Formula & Symmetry & System & Theory & Remark & Result \\
\hline
HfV$_3$C$_2$N$_2$ & Pmmm, orthorhombic & - & PET-MAD-S 1.6 (machine-learned potential) & - & wavenumber of the lowest-lying optical phonon at the Brillouin zone centre (negative if imaginary) -98.35 cm^-1 \\
InGa$_2$AlSb$_4$ & Amm2, orthorhombic & - & r2SCAN meta-GGA & - & directional harmonic mean hole mass ⟨1/m$_h$*⟩⁻¹ 0.078 m_0 \\
KAg$_2$SbCl$_6$ & R$\bar{3}$, rhombohedral & - & MS2 & doubtful: it includes the strain energy of another functional's geometry & E$_f$ -0.92 eV per atom \\
TiMoGe & I4/mmm, tetragonal & - & HSE06 hybrid DFT & doubtful: it includes the strain energy of another functional's geometry & E$_f$ -0.46 eV per atom \\
In$_3$GaSe$_2$S$_2$ & R3m, rhombohedral & under an applied pressure of 4.5 GPa & r2SCAN+D3(BJ) & - & V/N 23.9 Å3/atom \\
FrCsAt$_2$ & P4/mmm, tetragonal & biaxially strained by +1.6% in the (001) plane & r2SCAN meta-GGA & - & wavenumber of the lowest-lying optical phonon at the Brillouin zone centre (negative if imaginary) 27.19 cm^-1; ε$_∞$ (isotropic average) 3.393; polarization-averaged long-wavelength refractive index 1.842; double refraction (n$_e$ − n$_o$) -0.001 \\
TiAl3 & Pm-3m & at 12 GPa & HISS & - & wavenumber of the lowest-lying optical phonon at the Brillouin zone centre (negative if imaginary) 317.6 cm^-1 \\
MgInAlO$_4$ & R3m, rhombohedral & uniaxial strain ε = +2% along [0001] & DFT (PBEsol) & - & strain energy per atom 2.625 meV per atom; uniaxial stress (tension positive) 3.942 GPa \\